Computed values

Calculations on an O atom (bonded to 3 In and 1 Zn at 2.09 to 2.30 Å) in amorphous multicomponent oxide with In, Ga and Zn cations in a mole ratio of 5:1:3 (defect-free, melt-quenched sample 2) with LAK on r²SCAN geometries (remark: such values missed their lab check; a learned potential made the glass) yield a NQCC C_Q for ¹⁷O of 3.48 MHz.
With HSE06-D3(BJ)//r²SCAN+rVV10, we obtain for a neutral In atom on Si's site in clean Si(001)-2×1 covered by a two-atomic-layer Ge overlayer (2.36 nm² supercell) (remark: r2SCAN+rVV10 missed its lab check; includes a rearrangement of the surface) a layer-9-to-layer-3 segregation energy, beneath-dimer-row position, negative values favour segregation of -0.87 eV and a layer-9-to-layer-4 segregation energy, beneath-dimer-row position, negative values favour segregation of -0.36 eV.
Calculations on the gas-phase reaction AlF3 → AlF2 + F with optB88-vdW//PBE0-D3(BJ) (remark: not checked against measurements) yield an enthalpy of reaction at 298 K of 638.0 kJ mol⁻¹.
With r²SCAN-D4//PBE0-D3(BJ), we obtain for the gas-phase reaction BH3 + H2O → BH2(OH) + H2 (remark: not checked against measurements; the barrier from the reactants' complex may be much higher) a ΔH^‡ at 298 K for one step, referenced to isolated reactants of 12.8 kJ mol⁻¹.